Calculated properties

## ZnAl₄As₄Se (space group R3m)
r2SCAN results
pressure dependence ∂ν_i/∂P of the highest-frequency vibration: 5.3 cm-1/GPa
Grüneisen parameter γ_i of the highest-wavenumber mode: 1.00
lowest mode Grüneisen constant from 50 cm-1 upwards: -1.0
bulk modulus (K): 73 GPa